Calculated properties

La4Ge3 (I-43d), neutral interstitial H atom (H_{i}), supercell of 28 atoms, under lanthanum-rich conditions
functional: HSE06
remark: doubtful: it includes the strain energy of another functional's geometry
defect formation energy: -0.11 eV